DFT results

r²SCAN+rVV10 run on zinc and titanium co-doped AlN, hexagonal BN-like polymorph with planarity enforced, 8.33% and 8.33% of cation sites respectively, on a wurtzite-phase (0001) template at +2% epitaxial strain, single quasirandom Al40Zn4Ti4N48 supercell finished: effective coordination of N atoms = 3.9, average first-shell bond length of N = 1.889 Å
r²SCAN+rVV10 run on zinc blende AlN with Sr on 4.17% of the cation sites and Hf on 4.17% of the cation sites, stress-free, one quasi-random Al44Sr2Hf2N48 cell finished: effective coordination of N atoms = 3.8, average first-shell bond length of N = 1.905 Å
r²SCAN+rVV10 run on calcium and zirconium co-doped AlN, hexagonal BN-like polymorph with planarity enforced, 16.7% and 16.7% of cation sites respectively, on a wurtzite-phase (0001) template at +3% epitaxial strain, single quasirandom Al32Ca8Zr8N48 supercell finished: effective coordination of N atoms = 3.7, average first-shell bond length of N = 1.975 Å